Calculated properties

Calculations on a (100) thin film of BaAg₂Ge₂ (around 9 Å in thickness) with DFT-LDA (remark: doubtful) yield an electronic DOS in a window of about ±0.2 eV centered on the Fermi energy of 0.420 states/eV per atom. Calculations on the (10-11) surface of AlB2-type HfB2 (space group P6/mmm) (19.2 Å film) with HSE06 hybrid DFT yield an electronic DOS in a window of about ±0.2 eV centered on the Fermi energy of 0.126 states/eV per atom. Calculations on the (10-10) surface of Cu7Zn2 (space group P-62m) (18.0 Å film) with DFT-LDA (remark: doubtful) yield an electronic DOS in a window of about ±0.2 eV centered on the Fermi energy of 0.368 states/eV per atom. Calculations on a (112̄0)-oriented surface of Sc₃HfSn₂C₂ (space group #156) (t_film = 5.0 Å) with r2SCAN meta-GGA yield an electronic DOS in a window of about ±0.2 eV centered on the Fermi energy of 0.478 states/eV per atom.